Computed values

We ran DFT-HSE06 on ordered Ga0.5Al0.5As (P21/m) and found that its calculated minimum vertical band gap is 0.901 eV.
We ran GW (G0W0@r²SCAN) on Rb3Al2GaBi3H3 (R3) (+3% uniaxial strain along [1-100], other dimensions held) and found that its calculated minimum vertical band gap is 0.787 eV.
We ran HSEsol+SOC on InAl4BP6 (P3m1) and found that its calculated minimum vertical band gap is 0.968 eV.
When CsBrF6 (R-3m) (on the lattice of CsClF6) is calculated with DFT-HSE06, the calculated minimum vertical band gap is 5.359 eV.
When Zn2SSe (R3m) (+1% biaxial strain in the (0001) plane) is calculated with optB88-vdW, the calculated minimum vertical band gap is 1.367 eV.
We ran HISS on GeZr2S3Se3 (P3m1) and found that its calculated minimum vertical band gap is 1.682 eV.
When BeGeAs2 (I-42d) is calculated with DFT-HSE06, the calculated minimum vertical band gap is 1.738 eV.
When ordered MgPb2Se2.5Te0.5 (P3m1) is calculated with HISS, the calculated minimum vertical band gap is 1.994 eV and the orientationally averaged effective hole mass (harmonic average) is 0.735 m_e.